| Compound | Case | Theory | Remark | Intensity-weighted average harmonic wavenumber [1/cm] |
|---|---|---|---|---|
| a-SiO₂ (4.1 OH/nm²) | band of the symmetric C-H stretch of CH2 bonded to C and N (2 modes per cell) at the reacting site after the step O-H* + SiMe3(NEt2) → O-SiMe2(NEt2)* + CH4, A_cell = 1.5 nm² | rev-vdW-DF2 | such values missed their lab check in r2SCAN+rVV10; one small patch, and a learned potential made the glass; the product may have lower forms | 2920 |